formula  system  theory  remark  infrared band strength per cell for out-of-plane polarisation [km/mol]
α-cristobalite SiO$_2$(101) with a single-silanol density of 4.9 nm⁻²  band of the Hf-O stretch of OH bonded to Hf (mixed with the motion of the slab's own bonds; Hf-O stretch of O bonded to Hf and Si; 2 modes per cell) at the reacting site after the step O-Hf(C5H5)2Cl* + H2O → O-Hf(C5H5)2(OH)* + HCl (earlier: HfCp2Cl2 binds at O-H and loses Cl as HCl), 1.6 nm² surface cell  rev-vdW-DF2  not checked against measurements; the product may have lower forms; less sure, as it couples to atoms that were held  5.7